4H-SiC [P63mc], P on C's site next to vanadium (V, which isn't a vacancy) on Si's site, 4H polytype, charge +1, spin 1/2, on the quasi-cubic site of C and the quasi-cubic site of Si, about Cs symmetry, nucleus: Si with 4 C at 1.86 to 1.93 Å, 2.69 Å from the atom with the most spin, mean of 2 alike; HSE (remark: the isotropic part lacks core polarization); isotropic ²⁹Si hyperfine coupling a -28.0 MHz; axial ²⁹Si hyperfine coupling b (A∥ = a + 2b) -1.21 MHz
diamond cubic Si [Fd3̄m], substitutional S next to interstitial Ni, charge +1, spin 1/2, about C1 symmetry, nucleus: Si with 1 S at 2.32 Å and 3 Si at 2.34 to 2.37 Å, 4.21 Å from the atom with the most spin; HSE (remark: the isotropic part lacks core polarization); isotropic ²⁹Si hyperfine coupling a -4.75 MHz; axial ²⁹Si hyperfine coupling b (A∥ = a + 2b) -5.35 MHz